Computed values

We ran DFT (PBEsol) on a Cu_i⁰ center in orthorhombic Au3CuGa4Sr2 in No. 21 (30-atom cell) and found that its DOS within ~0.4 eV of EF is 0.407 states/eV per atom.

When a V_O⁰ center (site 4 of 4) in triclinic Ag3As2O8 in No. 2 (26-atom cell) is calculated with r²SCAN+D3(BJ)-ATM, the DOS within ~0.4 eV of EF is 0.283 states/eV per atom.

We ran DFT (PBEsol) on a V_Pd⁰ center (site 1 of 5) in tetragonal BiPd12Sn3 in No. 123 (32-atom cell) and found that its DOS within ~0.4 eV of EF is 0.324 states/eV per atom.

We ran AM05 on an Ir_Co center (site 2 of 3) in trigonal Co3Ni5Ru2 in No. 156 (16.7% Ir) and found that its DOS within ~0.4 eV of EF is 1.263 states/eV per atom, its spin polarization around the Fermi energy is -37.02 %, its net magnetic moment of the simulation cell (spin only) is 13.57 Bohr magnetons and its maximum local spin moment is 1.831 Bohr magnetons.

We ran BEEF-vdW on a V_N⁰ center (next to 5 Nb and 1 Ti) in monoclinic C2N4Nb3Ti3 in No. 6 (24-atom cell) and found that its DOS within ~0.4 eV of EF is 0.401 states/eV per atom.

We ran r²SCAN+SOC on Ce substituting for Nb (4-fold site) in γ-Nb4N3 in I4/mmm (5% Ce) and found that its DOS within ~0.4 eV of EF is 0.447 states/eV per atom.

When a Ni_Ru center (site 3 of 7) in trigonal Ir5Ru7 in No. 156 (14.3% Ni) is calculated with DFT-LDA, the DOS within ~0.4 eV of EF is 0.988 states/eV per atom.

We ran r2SCAN meta-GGA on a Ti_Hf⁰ center in tetragonal AlHfInTi in No. 99 (32-atom cell) and found that its DOS within ~0.4 eV of EF is 0.710 states/eV per atom.

We ran r2SCAN meta-GGA on a Mo_Ta center in tetragonal Al2TaZn in No. 123 (1 in 8) and found that its DOS within ~0.4 eV of EF is 0.415 states/eV per atom.

When a Ta_i⁰ center in trigonal HfSe6TaTi in No. 156 (36-atom cell) is calculated with rVV10, the DOS within ~0.4 eV of EF is 0.487 states/eV per atom.

We ran DFT (PBEsol) on trigonal Co9Ir5 in No. 156 and found that its DOS within ~0.4 eV of EF is 1.223 states/eV per atom, its spin polarization around the Fermi energy is -6.05 % and its maximum local spin moment is 1.711 Bohr magnetons.

When an Au_Cu⁰ center (site 2 of 2) in tetragonal Au12Cu3Mn in No. 123 (32-atom cell) is calculated with r2SCAN meta-GGA (remark: doubtful), the DOS within ~0.4 eV of EF is 0.321 states/eV per atom.

We ran DFT (PBEsol) on a Co_Au center in cubic AuCr4GaS8 in No. 216 (1 in 4) (remark: not the ground state) and found that its DOS within ~0.4 eV of EF is 0.253 states/eV per atom, its net magnetic moment of the simulation cell (spin only) is 49.94 Bohr magnetons and its maximum local spin moment is 2.733 Bohr magnetons.

We ran DFT (PBEsol) on Nb substituting for Al in Al in Immm (1 in 48) and found that its DOS within ~0.4 eV of EF is 0.430 states/eV per atom.

When tetragonal AsErPPd in No. 129 is calculated with WC, the DOS within ~0.4 eV of EF is 2.696 states/eV per atom, the spin polarization around the Fermi energy is -76.46 % and the maximum local spin moment is 2.493 Bohr magnetons.

We ran HISS on an O_C center (next to 3 Al and 3 Ti) in rhombohedral Al4C6Ti3 in No. 166 (4.17% O) and found that its DOS within ~0.4 eV of EF is 0.086 states/eV per atom.

We ran WC on tetragonal BLa2NiPd4Pt in No. 107 and found that its DOS within ~0.4 eV of EF is 0.383 states/eV per atom.

When a V_Y⁰ center (site 1 of 2) in monoclinic HfN4Y2Zr in No. 10 (64-atom cell) is calculated with r²SCAN+SOC (remark: doubtful), the DOS within ~0.4 eV of EF is 0.189 states/eV per atom.

When Sn substituting for In in Pd2InO4 in C2/c (1 in 4) is calculated with HSE06 hybrid DFT, the DOS within ~0.4 eV of EF is 0.134 states/eV per atom.

When monoclinic Ag11AuSn4 in No. 6 (far pair) is calculated with DFT (PBEsol) (remark: doubtful), the DOS within ~0.4 eV of EF is 0.288 states/eV per atom.

We ran DFT (PBEsol) on a V_Ni⁰ center (13-fold site) in monoclinic As2Ni5 in No. 15 (28-atom cell) and found that its DOS within ~0.4 eV of EF is 0.679 states/eV per atom.

We ran r2SCAN meta-GGA on Zn substituting for Co in RuFeCoGa in F-43m (12.5% Zn) and found that its DOS within ~0.4 eV of EF is 0.452 states/eV per atom, its spin polarization around the Fermi energy is -13.22 %, its net magnetic moment of the simulation cell (spin only) is 36.48 Bohr magnetons and its maximum local spin moment is 3.059 Bohr magnetons.

When a V_La⁰ center in trigonal LaP2Rh2 in No. 154 (30-atom cell) is calculated with DFT (PBEsol), the DOS within ~0.4 eV of EF is 0.493 states/eV per atom.

We ran r2SCAN meta-GGA on Ge substituting for Si (site 2 of 2) in Ti5Si4 in P41212 (1 in 16) and found that its DOS within ~0.4 eV of EF is 0.596 states/eV per atom.